## Cl atom loss from gaseous ZnCl(OSiH3) to form Zn(OSiH3)
PBE0-D3(BJ)//ωB97X-D3(BJ) results
remark: not checked against measurements
BDE(0 K): 4.40 eV

## vapor-phase Ru(CO)4(PH3) splitting into neutral Ru(CO)4 and PH3 fragments
ωB97M-V//ωB97X-D3(BJ) results
remark: not checked against measurements
BDE(0 K): 1.20 eV

## F atom loss from gaseous SiFClBrI to form SiClBrI
ωB97M-V//ωB97X-D3(BJ) results
remark: not checked against measurements
BDE(0 K): 6.41 eV

## vapor-phase Ru(CO)4 splitting into neutral Ru(CO)3 and CO fragments
CCSD(T)//ωB97X-D3(BJ) results
remark: not checked against measurements
BDE(0 K): 1.67 eV

## the gas-phase dissociation AsCl2(NEt2) → AsCl2 + NEt2
ωB97M-V//ωB97X-D3(BJ) results
remark: not checked against measurements
BDE(0 K): 2.52 eV

## vapor-phase BCl2(OSiH3) splitting into neutral BCl2 and SiH3O fragments
CCSD(T)//ωB97X-D3(BJ) results
remark: not checked against measurements
BDE(0 K): 6.45 eV

## gas-phase dissociation Si(OH)(OEt)3 → Si(OEt)3 + OH
B2GP-PLYP-D3(BJ)//ωB97X-D3(BJ) results
remark: not checked against measurements
BDE(0 K): 5.83 eV

## gas-phase dissociation nPr → C3H6 + H, parent molecule: propyl radical
B2GP-PLYP-D3(BJ)//ωB97X-D3(BJ) results
remark: not checked against measurements
BDE(0 K): 1.37 eV

## the gas-phase dissociation IrF2Cl2 → IrF2Cl + Cl
CCSD(T)//ωB97X-D3(BJ) results
remark: not checked against measurements
BDE(0 K): 2.46 eV

## gas-phase dissociation GeH3(OiPr) → GeH2(OiPr) + H
ωB97M-V//ωB97X-D3(BJ) results
remark: not checked against measurements
BDE(0 K): 3.45 eV

## gas-phase dissociation AsH2(SiMe3) → AsH(SiMe3) + H
r2SCAN-D4//ωB97X-D3(BJ) results
remark: not checked against measurements
BDE(0 K): 3.05 eV

## F atom loss from gaseous CoH2F to form CoH2
CCSD(T)//ωB97X-D3(BJ) results
remark: not checked against measurements; some of this molecule's thresholds have a large triples correction; a ground state's spin is unsure; a species has a lower, rearranged form
BDE(0 K): 3.59 eV

## gas-phase dissociation dmap → (CH3)2NCH2C(O)CH3 + H, parent molecule: 1-dimethylamino-2-propoxyl radical
B2GP-PLYP-D3(BJ)//ωB97X-D3(BJ) results
remark: not checked against measurements
BDE(0 K): 0.46 eV

## gas-phase dissociation Mn(iPr-amd) → Mn + iPr-amd, iPr-amd: N,N'-diisopropylacetamidinato
B2GP-PLYP-D3(BJ)//ωB97X-D3(BJ) results
remark: not checked against measurements
BDE(0 K): 2.83 eV

## the gas-phase dissociation GaH2(NH2) → GaH2 + NH2
r2SCAN-D4//ωB97X-D3(BJ) results
remark: not checked against measurements
BDE(0 K): 3.80 eV

## the gas-phase dissociation ZrO(OH)2 → ZrO(OH) + OH
PBE0-D3(BJ)//ωB97X-D3(BJ) results
remark: not checked against measurements
BDE(0 K): 5.08 eV

## the gas-phase dissociation Hf(NMe2)(OH) → Hf(NMe2) + OH
CCSD(T)//ωB97X-D3(BJ) results
remark: not checked against measurements
BDE(0 K): 5.70 eV

## O atom loss from gaseous InO(OH) to form In(OH)
ωB97M-V//ωB97X-D3(BJ) results
remark: not checked against measurements
BDE(0 K): 2.23 eV

## H atom loss from gaseous GeH2 to form GeH
r2SCAN-D4//ωB97X-D3(BJ) results
remark: not checked against measurements
BDE(0 K): 2.85 eV

## gas-phase dissociation W(O)Me2 → WMe2 + O
B2GP-PLYP-D3(BJ)//ωB97X-D3(BJ) results
remark: not checked against measurements; a ground state's spin is unsure
BDE(0 K): 7.86 eV

## gas-phase dissociation InMe2(OAc) → InMe(OAc) + CH3
ωB97M-V//ωB97X-D3(BJ) results
remark: not checked against measurements
BDE(0 K): 2.82 eV

## the gas-phase dissociation BiBr → Bi + Br
ωB97M-V//ωB97X-D3(BJ) results
remark: not checked against measurements
BDE(0 K): 2.60 eV

## gas-phase dissociation Fe(CO)4(NCMe) → Fe(CO)3(NCMe) + CO, NCMe: acetonitrile
ωB97M-V//ωB97X-D3(BJ) results
remark: not checked against measurements; the double hybrid and the other functionals disagree
BDE(0 K): 0.95 eV

## vapor-phase SnCl(NH2)3 splitting into neutral SnCl(NH2)2 and NH2 fragments
r2SCAN-D4//ωB97X-D3(BJ) results
remark: not checked against measurements
BDE(0 K): 2.77 eV

## gas-phase dissociation ZrCl2(OtBu) → ZrCl2 + OtBu
B2GP-PLYP-D3(BJ)//ωB97X-D3(BJ) results
remark: not checked against measurements
BDE(0 K): 5.56 eV

## the gas-phase dissociation ZrF(OH) → Zr(OH) + F
r2SCAN-D4//ωB97X-D3(BJ) results
remark: not checked against measurements; a ground state's spin is unsure
BDE(0 K): 6.87 eV

## gas-phase dissociation SnCl2(NHMe2) → SnCl(NHMe2) + Cl
ωB97M-V//ωB97X-D3(BJ) results
remark: not checked against measurements
BDE(0 K): 4.19 eV

## gas-phase dissociation SnMe3(NCO) → SnMe3 + NCO
r2SCAN-D4//ωB97X-D3(BJ) results
remark: not checked against measurements
BDE(0 K): 4.02 eV

## the gas-phase dissociation Hf(NEtMe)3 → Hf(NEtMe)2 + NEtMe
PBE0-D3(BJ)//ωB97X-D3(BJ) results
remark: not checked against measurements
BDE(0 K): 3.88 eV

## the gas-phase dissociation V(OMe)4 → V(OMe)3 + OCH3
B2GP-PLYP-D3(BJ)//ωB97X-D3(BJ) results
remark: not checked against measurements
BDE(0 K): 3.72 eV

## Cl atom loss from gaseous SF4Cl to form SF4
PBE0-D3(BJ)//ωB97X-D3(BJ) results
remark: not checked against measurements
BDE(0 K): 0.42 eV

## Cl atom loss from gaseous GeCl4(NH3) to form GeCl3(NH3)
B2GP-PLYP-D3(BJ)//ωB97X-D3(BJ) results
remark: not checked against measurements
BDE(0 K): 3.37 eV